r2SCAN+U run on NiIn3V4O16 [No. 2] finished: bulk modulus K = 86 GPa
DFT (r2SCAN) run on NiGeSe [No. 29], (010) face, non-spin-polarized finished: γ_surf = 0.6 J/m^2
DFT (r2SCAN) run on Hf3NiSb7 [No. 62] finished: bulk modulus K = 97 GPa
DFT (r2SCAN) run on Ni13Ir8Si2B6 [Fm-3m] finished: volume per atom = 11 Å^3/atom
r2SCAN+rVV10 run on CdSe2O5 [P21/c] finished: crystallographic density Dx = 4.83 g/cm^3, formation energy with respect to competing phases = 56 meV atom⁻¹, cohesive energy = 3.58 eV per atom
DFT (r2SCAN) run on Fe2NiSi3 [No. 19], non-spin-polarized finished: E_f = -0.4 eV per atom
DFT (r2SCAN) run on W4O11Te2 [No. 139] finished: net magnetization = 0.0 μB/atom
the study of a defect (r2SCAN, against HSE06's band edges) run on Cs2PdSi5Se4S8 [I4/mcm], P on S's site finished: defect formation energy E_f (EF at midgap, most favorable chemical potentials) = 1.97 eV, acceptor-related emission peak energy = 1.39 eV
hybrid DFT (HSE06) run on Mg3ZnO4 [No. 8] finished: computed energy band gap = 4.3 eV
DFT (r2SCAN) run on Ni2AlSi [No. 225] finished: G = 68 GPa, elastic modulus (E) = 184 GPa
r2SCAN+rVV10 run on Cs4Ta2Ni3Zn2As7 [No. 115] finished: bulk modulus K = 36 GPa
DFT (r2SCAN) run on Fe2NiPt [No. 139] finished: E_f = -0.2 eV per atom
hybrid DFT (HSE06) run on Li3In17N18 [No. 6] finished: computed minimum direct energy gap = 0.80 eV
r2SCAN+rVV10 run on Li5AgMo2Te3Se4 [No. 149] finished: net magnetization = 0.0 μB/atom
hybrid DFT (HSE06) run on RaBa3SrO(O2)4 [P4/nmm] finished: computed energy band gap = 3.7 eV
r2SCAN+rVV10 run on Cs2Co3Sb3 [No. 193] finished: crystallographic density Dx = 5.11 g/cm^3, formation energy with respect to competing phases = 402 meV atom⁻¹, cohesive energy = 3.05 eV per atom, total DOS at the Fermi energy = 0.29 per eV per atom
r2SCAN+rVV10 run on Al2Te3 [No. 164] finished: E_f = -0.5 eV per atom; vs expt.: Al2Te3 (phase not stated): formation enthalpy -318.8 kJ/mol (298 K)
DFT (r2SCAN) run on HfZr2Pd2 [No. 129] finished: net magnetization = 0.0 μB/atom
r2SCAN+rVV10 run on Ca4MgTe2S3 [No. 166] finished: E_f = -2.0 eV per atom
DFT (r2SCAN) run on Mo3Al2B12 [No. 65] finished: crystallographic density Dx = 5.11 g/cm^3, formation energy with respect to competing phases = 77 meV atom⁻¹, cohesive energy = 5.97 eV per atom, total DOS at the Fermi energy = 0.16 per eV per atom
r2SCAN+rVV10 run on ZnCrO4 [No. 82] finished: crystallographic density Dx = 3.11 g/cm^3, formation energy with respect to competing phases = 101 meV atom⁻¹, cohesive energy = 4.51 eV per atom
DFT (r2SCAN) run on Rb2HgH4 [No. 11], (10-1) face finished: γ_surf = 0.1 J/m^2
r2SCAN+rVV10 run on CsPrBr4 [No. 125] (remark: 4f moments left out) finished: net magnetization = 0.0 μB/atom
DFT (LDA) run on Ca2Pd6Si [No. 166], (10-14) face finished: γ_surf = 1.7 J/m^2